Simulation summary

DD-PBE0 on HSE06 geometries gives fluorine at the oxygen position paired with hydrogen at an interstitial site (F_{O}–H_{i}) in sapphire (aluminum oxide) (charge -1, spin 1/2, about C1 symmetry, nucleus: Al with 1 F at 1.82 Å and 5 O at 1.91 to 2.06 Å, 2.66 Å from the atom with the most spin) (remark: this charge is never the stable one; the isotropic part lacks core polarization) a ²⁷Al isotropic hyperfine coupling constant of 417 MHz and a ²⁷Al anisotropic hyperfine constant b (A∥ = a + 2b) of 16.8 MHz.
PBEsol on HSE06 geometries predicts that carbon at the nitrogen position paired with a vacancy on the nitrogen sublattice (C_{N}–V_{N}) in aluminum nitride (charge +1, spin 1/2, about Cs symmetry, nucleus: Al with 3 N at 1.84 to 1.90 Å, 3.42 Å from the atom with the most spin) (remark: the isotropic part lacks core polarization) has a ²⁷Al isotropic hyperfine coupling constant of 53.9 MHz and a ²⁷Al anisotropic hyperfine constant b (A∥ = a + 2b) of 7.58 MHz.